When Tl6MgCl8 (Fm-3m) is calculated with HSE06 hybrid DFT, the theoretical minimum direct energy gap is 3.35 eV, the theoretical band-gap energy (incl. SOC) is 3.14 eV and the theoretical spin-orbit-corrected direct band-gap energy is 3.14 eV. We ran HSE06 hybrid DFT on Sr₂P₂Se₆ (R-3) and found that its theoretical minimum direct energy gap is 3.35 eV and its theoretical band-gap energy (incl. SOC) is 3.02 eV. We ran HSE06 hybrid DFT on CaMnZnH6 (P63/mmc) and found that its theoretical minimum direct energy gap is 1.76 eV. When Rb6HBr3Cl2 (C2/m) is calculated with HSE06 hybrid DFT, the theoretical minimum direct energy gap is 4.71 eV and the theoretical band-gap energy (incl. SOC) is 4.59 eV. When La5C2Br9 (Pnma) is calculated with HSE06 hybrid DFT, the theoretical minimum direct energy gap is 2.52 eV and the theoretical band-gap energy (incl. SOC) is 2.48 eV. When the strontium cerium thorium arsenide Sr₃CeTh₂As₆ (C2/m) is calculated with HSE06 hybrid DFT, the theoretical minimum direct energy gap is 1.24 eV, the theoretical band-gap energy (incl. SOC) is 0.77 eV and the theoretical spin-orbit-corrected direct band-gap energy is 1.10 eV. When the rubidium mercury zirconium chloride Rb₂HgZrCl₆ (R-3) is calculated with HSE06 hybrid DFT, the theoretical minimum direct energy gap is 3.08 eV, the theoretical band-gap energy (incl. SOC) is 3.06 eV and the theoretical spin-orbit-corrected direct band-gap energy is 3.08 eV. When Sr2Y4Cu2Fe2O13 (C2/c) is calculated with r2SCAN+U, the theoretical minimum direct energy gap is 1.57 eV.